H_i close to the Ge(001)–Al₂O₃ boundary, 0.3 Å into the Ge from interface 2, the lower (001) face of Ge against Al2O3, bonded to 1 O at charge +1, bonded to 1 O at charge -1
functional: DFT-HSE06
remark: one site in one model; its rebonding leaves an atom further out short of a bond; this method missed its lab check
isotropic Ge-73 hyperfine coupling constant of the atom with the largest spin density, charge state 0: -112.1 MHz